* orthorhombic TiPd (Pmma, orthorhombic), keeping the TiAg lattice: EAM (force field) lowest optical phonon at the zone centre (negative if imaginary) 63.23 cm⁻¹
* CsHO (Cmc21): DFT (PBEsol) (remark: without LO-TO splitting) highest zone-center phonon frequency 3318 cm⁻¹
* hexagonal NaAlAsH (P6_3mc, hexagonal), under 6 GPa: HSE06 hybrid DFT volume 16 Å³ per atom
* pyroxene-type BiGaO3, -2.4% uniaxial strain parallel to [001]: DFT (PBEsol) static dielectric constant 23
* rhombohedral KInO2 (R3m, rhombohedral): DFT (PBEsol) volume 14 Å³ per atom
* trigonal Sc2MnIr2Sn (P-3m1, trigonal): MACE-MPA-0 (machine-learned potential) bulk modulus 116 GPa
* hexagonal Ni6Ge2Si (P-62m, hexagonal), +1% equibiaxial strain in (0001): DFT (PBEsol) strain normal to the (0001) plane -2.245 %
* tetragonal magnesium tin nitride (I-42d, tetragonal), -1% uniaxial strain parallel to [100]: PET-MAD-S 1.6 (machine-learned potential) energy relative to the unstrained cell 0.392 meV/atom, uniaxial stress, positive in tension -0.914 GPa
* tetragonal KNa2VO4 (I-42m, tetragonal), under 7.5 GPa: HSE06 hybrid DFT theoretical smallest direct gap 5.742 eV
* monoclinic VNi5 (C2/m, monoclinic): PET-OMat-S (machine-learned potential) volume 11 Å³ per atom
* rhombohedral Y6NbO12 (R-3, rhombohedral): MACE-MPA-0 (machine-learned potential) formation energy -3.5 eV per atom
* orthorhombic Ta2TiW3 (Cmmm, orthorhombic): r2SCAN+D3(BJ)-ATM density of states within about 0.2 eV of the Fermi level 1.002 states/eV per atom